Computed values

Compound & Space group & Theory & Result \\
\hline
BiK2O6Pu & Fm-3m, #225 & DFT-r2SCAN & energy separation to the next valence band of the same spin 0.26 eV \\
CeO6TaV2 & R3, #146 & r2SCAN+U & energy separation to the next valence band of the same spin 0.46 eV; energy spacing ΔE between the α- and β-spin valence-band tops 0.22 eV \\
AlO8TaW2 & P2/c, #13 & r2SCAN+U & energy separation to the next valence band of the same spin 0.00 eV \\
CeScI6 & P-31m & r2SCAN+rVV10 & energy separation to the next valence band of the same spin 0.91 eV; energy spacing ΔE between the α- and β-spin valence-band tops 0.93 eV \\